amorphous InGaZnO4 (a-InGaZnO4), Zn atom (with a share of the trapped electrons; neighbours O at 1.98, 1.99 and 2.17 Å; nearest metal In at 2.57 Å; 1.68 Å from the defect) at an O vacancy (charge 0; the missing O was bonded to 3 In and 1 Zn; nearest metals In at 1.7 Å, Zn at 1.7 Å, In at 2.3 Å, In at 2.6 Å and Ga at 3.6 Å) / LAK ΔSCF on r2SCAN geometries (remark: not checked against measurements; a learned potential made the glass) / EB(Zn 2p) − ⟨EB(Zn 2p, defect-free film)⟩: 0.50 eV